Within r2SCAN+rVV10, F-covered ZrN(100) at a coverage of 14.3 F atoms/nm², starting from the clean surface (0.84 nm² cell) (remark: a rebuilt layer, which a real surface needn't reach; the slab may be too thin) is found to have a mean Bader charge before the modification (lifted surface Zr bonded to 6 F of the added atoms) of 1.99 e, a mean Bader charge after the modification (lifted surface Zr bonded to 6 F of the added atoms) of 2.81 e, a mean length of the intact back bonds to N before the modification (lifted surface Zr bonded to 6 F of the added atoms) of 2.291 Å and a mean length of the intact back bonds to N after the modification (lifted surface Zr bonded to 6 F of the added atoms) of 2.579 Å.

Within r2SCAN+rVV10, the originally bare (1-102) face of alpha-Al2O3 with 4.1 oxygen atoms removed per square nanometer and 2 Br put in place of each (1.22 nm² cell) (remark: a rebuilt layer, which a real surface needn't reach) is found to have a mean Bader charge before the modification (surface Al bonded to 1 Br of the added atoms) of 2.58 e, a mean Bader charge after the modification (surface Al bonded to 1 Br of the added atoms) of 2.56 e, a mean length of the intact back bonds to O before the modification (surface Al bonded to 1 Br of the added atoms) of 1.896 Å and a mean length of the intact back bonds to O after the modification (surface Al bonded to 1 Br of the added atoms) of 1.878 Å.

initially clean m-WO3(001) after O → 2 Br exchange at 1.8 O sites per nm² (1.08 nm² cell) was studied in r2SCAN+rVV10, where its mean Bader charge before the modification (surface W bonded to 1 Br of the added atoms) equals 3.12 e, its mean Bader charge after the modification (surface W bonded to 1 Br of the added atoms) equals 3.02 e, its mean length of the intact back bonds to O before the modification (surface W bonded to 1 Br of the added atoms) equals 1.929 Å and its mean length of the intact back bonds to O after the modification (surface W bonded to 1 Br of the added atoms) equals 1.913 Å.

the originally adsorbate-free (111) facet of bixbyite Y2O3 after an uptake of 6.2 HBr per nm² (1.94 nm² cell) was studied in r2SCAN+rVV10 (remark: a rebuilt layer, which a real surface needn't reach), where its mean Bader charge before the modification (surface Y bonded to 1 Br of the added atoms) equals 2.20 e, its mean Bader charge after the modification (surface Y bonded to 1 Br of the added atoms) equals 2.23 e, its mean length of the intact back bonds to O before the modification (surface Y bonded to 1 Br of the added atoms) equals 2.281 Å and its mean length of the intact back bonds to O after the modification (surface Y bonded to 1 Br of the added atoms) equals 2.317 Å.

initially bare α-MoO3(010), after adsorbing 5.4 HF per nm² (1.29 nm² cell) was studied in r2SCAN+rVV10 (remark: a rebuilt layer, which a real surface needn't reach; the slab may be too thin), where its mean Bader charge before the modification (surface O bonded to 1 H of the added atoms) equals -1.13 e, its mean Bader charge after the modification (surface O bonded to 1 H of the added atoms) equals -1.18 e, its mean length of the intact back bonds to Mo before the modification (surface O bonded to 1 H of the added atoms) equals 1.939 Å and its mean length of the intact back bonds to Mo after the modification (surface O bonded to 1 H of the added atoms) equals 1.962 Å.

clean anatase TiO2(001) with 3.1 O/nm² exchanged for S (1.28 nm² cell) was studied in r2SCAN+rVV10 (remark: the starting surface has a lower form), where its mean Bader charge before the modification (surface Ti bonded to 1 S of the added atoms) equals 2.29 e, its mean Bader charge after the modification (surface Ti bonded to 1 S of the added atoms) equals 2.23 e, its mean length of the intact back bonds to O before the modification (surface Ti bonded to 1 S of the added atoms) equals 1.941 Å and its mean length of the intact back bonds to O after the modification (surface Ti bonded to 1 S of the added atoms) equals 1.912 Å.

initially clean Ru(10-10) after adsorption of 13.1 Br atoms per nm² (0.92 nm² cell) was studied in r2SCAN+rVV10 (remark: a rebuilt layer, which a real surface needn't reach; r2SCAN+rVV10's magnetism here may be an artefact), where its mean Bader charge before the modification (surface Ru bonded to 1 Br of the added atoms) equals -0.03 e, its mean Bader charge after the modification (surface Ru bonded to 1 Br of the added atoms) equals 0.12 e, its mean length of the intact back bonds to Ru before the modification (surface Ru bonded to 1 Br of the added atoms) equals 2.644 Å and its mean length of the intact back bonds to Ru after the modification (surface Ru bonded to 1 Br of the added atoms) equals 2.645 Å.

initially clean W(110) after adsorption of 10.6 I atoms per nm² (0.85 nm² cell) was studied in r2SCAN+rVV10 (remark: a rebuilt layer, which a real surface needn't reach), where its mean Bader charge before the modification (surface W bonded to 1 I of the added atoms) equals -0.07 e, its mean Bader charge after the modification (surface W bonded to 1 I of the added atoms) equals 0.15 e, its mean length of the intact back bonds to W before the modification (surface W bonded to 1 I of the added atoms) equals 2.717 Å and its mean length of the intact back bonds to W after the modification (surface W bonded to 1 I of the added atoms) equals 2.724 Å.

Within r2SCAN+rVV10, initially bare AlN(10-10), after adsorbing 13.0 Cl per nm² (0.93 nm² cell) (remark: a rebuilt layer, which a real surface needn't reach) is found to have a mean Bader charge before the modification (surface Al bonded to 1 Cl of the added atoms) of 2.46 e, a mean length of the intact back bonds to N before the modification (surface Al bonded to 1 Cl of the added atoms) of 1.843 Å and a mean length of the intact back bonds to N after the modification (surface Al bonded to 1 Cl of the added atoms) of 1.877 Å.

GaN(10-10) with one OH on each top Ga and one H on each top N, after adsorption of 2.0 HCl per nm² (0.99 nm² cell) was studied in r2SCAN+rVV10, where its mean Bader charge before the modification (surface Ga bonded to 1 Cl of the added atoms) equals 1.75 e, its mean Bader charge after the modification (surface Ga bonded to 1 Cl of the added atoms) equals 1.68 e, its mean length of the intact back bonds to N before the modification (surface Ga bonded to 1 Cl of the added atoms) equals 1.946 Å and its mean length of the intact back bonds to N after the modification (surface Ga bonded to 1 Cl of the added atoms) equals 1.939 Å.

initially bare tetragonal SrTiO3(001), SrO-ended, after adsorbing 7.4 HCl per nm² (1.21 nm² cell) was studied in r2SCAN+rVV10 (remark: a rebuilt layer, which a real surface needn't reach), where its mean Bader charge before the modification (lifted surface O bonded to 2 H of the added atoms) equals -1.39 e and its mean Bader charge after the modification (lifted surface O bonded to 2 H of the added atoms) equals -1.23 e.